DD-PBE0 on HSE06 geometries run on ordered Hf0.5Zr0.5O2 in Pc, monoclinic, complex formed by a substitutional F impurity at the O site and a substitutional Ti impurity at the Hf site (FO–TiHf), polar orthorhombic phase, Hf and Zr in alternate (001) planes, charge +2, spin 1/2, on the O site with 1 Hf and 2 Zr at a mean 2.11 Å, about C1 symmetry, nucleus: O with 2 Hf at 2.06 to 2.11 Å and 1 Zr at 2.19 Å, 2.78 Å from the atom with the most spin finished: a_iso(¹⁷O) = -4.26 MHz, axial component of the ¹⁷O hyperfine tensor, (A∥ − A_iso)/2 = -4.81 MHz, C_Q(¹⁷O) = 0.99 MHz, spin density integrated over the atom's Voronoi cell = 0.027 electrons
DD-PBE0 on HSE06 geometries run on o-hafnium dioxide in Pca2_1, orthorhombic, complex formed by a substitutional Si impurity at the Hf site and an O interstitial (Si(Hf)–O(i)), charge +1, spin 1/2, about C1 symmetry, nucleus: O with 4 Hf at 2.10 to 2.27 Å, 3.47 Å from the atom with the most spin (remark: the electron may be partly the host's own) finished: a_iso(¹⁷O) = -8.14 MHz, axial component of the ¹⁷O hyperfine tensor, (A∥ − A_iso)/2 = -5.27 MHz, C_Q(¹⁷O) = -1.37 MHz, spin density integrated over the atom's Voronoi cell = 0.029 electrons
PBEsol on HSE06 geometries run on monoclinic zirconium oxide, complex formed by a substitutional N impurity at the O site and a substitutional Si impurity at the Zr site (NO–SiZr), charge 0, spin 1/2, on the O site with 4 Zr at a mean 2.21 Å, about C1 symmetry, nucleus: O with 3 Zr at 2.07 to 2.17 Å, 2.41 Å from the atom with the most spin (remark: this charge is never the stable one) finished: a_iso(¹⁷O) = -37.5 MHz, axial component of the ¹⁷O hyperfine tensor, (A∥ − A_iso)/2 = -28.3 MHz, C_Q(¹⁷O) = -1.65 MHz, spin density integrated over the atom's Voronoi cell = 0.180 electrons
r2SCAN on HSE06 geometries run on α-aluminium oxide, substitutional Rh impurity at the Al site (RhAl), charge -2, spin 1, about C3 symmetry, nucleus: O with 3 Al at 1.78 to 1.91 Å and 1 Rh at 2.27 Å, 2.27 Å from the atom with the most spin, mean of 3 alike (remark: in a test radical the isotropic part was over 25% off the all-electron value) finished: a_iso(¹⁷O) = -33.7 MHz, axial component of the ¹⁷O hyperfine tensor, (A∥ − A_iso)/2 = -5.77 MHz